{"formula": "MoBr₃* dissociation to MoBr₂* + Br* at the (111) surface of molybdenum", "xc": "optB88-vdW//rev-vdW-DF2", "remark": "the same calculation in rev-vdW-DF2 missed its lab check; the saddle is mainly another motion than the bond's breaking", "activation barrier from the adsorbed reactant [eV]": 0.08}
{"formula": "decomposition of adsorbed CHC to adsorbed CH and adsorbed atomic carbon on the Ru(10-11) surface", "xc": "RPBE//rev-vdW-DF2", "activation barrier from the adsorbed reactant [eV]": 0.55}
{"formula": "dissociation of adsorbed CCHCHC to adsorbed CHCHC and C on the Ir(111) surface with atomic oxygen preadsorbed at a coverage of 3.9 nm⁻²", "case": "supercell area of 1.03 nm²", "xc": "r2SCAN+rVV10//rev-vdW-DF2", "remark": "the same calculation in rev-vdW-DF2 missed its lab check on clean surfaces' barriers", "activation barrier from the adsorbed reactant [eV]": 1.77, "reverse activation barrier from the separately adsorbed products [eV]": 1.01, "energy of the transition state less that on the clean surface, both relative to the gas [eV]": 0.51}
{"formula": "CHC(a) → CH(a) + C(a), NiAl(110), Al/Ni termination", "xc": "r2SCAN+rVV10//rev-vdW-DF2", "remark": "the same calculation in rev-vdW-DF2 missed its lab check; the saddle has no imaginary mode on a rigid slab", "activation barrier from the adsorbed reactant [eV]": 1.55}
{"formula": "Rh(CF₃C(O)CC(CF₃)O)* → Rh* + CF₃C(O)CC(CF₃)O* on Rh(211)", "xc": "optB88-vdW//rev-vdW-DF2", "remark": "the same calculation in rev-vdW-DF2 missed its lab check; an earlier saddle may be higher", "activation barrier from the adsorbed reactant [eV]": 0.57}
{"formula": "the reaction Al(CH3CH(CH2)CH3)F2* → Al(CH3CH(CH2)CH3)F* + F* on Al-terminated Al3Ti(110)", "xc": "optB88-vdW//rev-vdW-DF2", "remark": "the same calculation in rev-vdW-DF2 missed its lab check", "activation barrier from the adsorbed reactant [eV]": 0.63, "energy of the transition state relative to the gas-phase reactant [eV]": -1.42}